Calculated properties

- adsorbed HBr on bare Ir(111), coverage 0.98 per nm², intact: r²SCAN+rVV10 (remark: at best metastable, as a reacted form is lower in r2SCAN+rVV10) shortest bond from adsorbate Br to surface Ir 2.65 Å, largest change in Br-H bond length on adsorption 0.017 Å